DFT results

compound, symmetry, method, remark, elastic Debye temperature θD [K]
La2Rh2Au, "Cmmm, orthorhombic", DFT-PBEsol, -, 183.0
AgAuPdSn, P3m1, DFT-PBEsol, -, 160.4
Ca3Pt2Au, Cmmm, DFT-PBEsol, -, 222.6
ordered Mg0.25Zn0.75Se0.75Te0.25, "P3m1, trigonal", DFT-PBEsol, -, 242.7
Ca2LaInSe3S, "Pm, monoclinic", DFT (r2SCAN), -, 252.0
ordered Ga0.75Al0.25P0.75As0.25, "Pm, monoclinic", DFT (r2SCAN), -, 436.6
ordered BeSiAs1.5P0.5, "Pm, monoclinic", DFT (r2SCAN), -, 512.9
Mg2MnGaN4, Pmn21, DFT-PBEsol, -, 566.1
Rh2CoSe6, "C2/m, monoclinic", DFT-PBEsol, -, 350.1
MgTiOs2, "Cmmm, orthorhombic", DFT-PBEsol, -, 352.4
ordered InAs0.8Sb0.2, "Imm2, orthorhombic", DFT-PBEsol, -, 227.5
ordered InP0.5Sb0.5, "Ima2, orthorhombic", PET-MAD-S 1.6 (machine-learned potential), -, 224.2
TiMo8, "C2/m, monoclinic", DFT-PBEsol, -, 455.9
Ti2NbGe6, "C222, orthorhombic", DFT-PBEsol, -, 504.1
SrAgO2, "P4/mmm, tetragonal", DFT-PBEsol, doubtful: it relaxed to a cell whose proportions differ from the given one's by over 8%, 386.1
AlGe2Sb, I-42d, DFT (r2SCAN), -, 317.9
SrCuZn2Ga, "Imm2, orthorhombic", DFT-PBEsol, -, 263.1
Ga2AlN2P, "Imm2, orthorhombic", PET-MAD-S 1.6 (machine-learned potential), -, 585.9
ordered In0.25Al0.75As0.75Sb0.25, "Cm, monoclinic", PET-MAD-S 1.6+D3(BJ) (machine-learned potential), -, 304.6
Rh3GeBi2, "Cmc21, orthorhombic", DFT-PBEsol, -, 238.4
RbAg2AuSe2, "C2/m, monoclinic", hybrid DFT (HSE06), -, 104.0
Sc8Si4Te3Se, R-3m, DFT-PBEsol, -, 360.8
MgPt2Si2, "C2/m, monoclinic", DFT-PBEsol, -, 322.4
Y3AlSe2, "Immm, orthorhombic", DFT-PBEsol, -, 326.1
HfFe4Ni, "F-43m, cubic", DFT (r2SCAN), -, 404.3
NbRhAl2, "P4/mmm, tetragonal", DFT-PBEsol, -, 478.3
Sc3HfO, "Cm, monoclinic", DFT (r2SCAN), -, 371.7
Ta4CN, C2/m, DFT-PBEsol, -, 428.0
MoRh2Cu, "I4/mmm, tetragonal", hybrid DFT (HSE06), -, 441.2
MgAu8Al2, "C2/m, monoclinic", DFT-PBEsol, -, 196.3
La2PtN2, "Fmmm, orthorhombic", DFT (r2SCAN), -, 314.7
CsTiTe2, "C2/c, monoclinic", PBE0, -, 109.0